Computed values

AuBiTe (space group P2_13) was studied in GGA-PBEsol, where its formation energy per atom equals -0.09 eV/atom.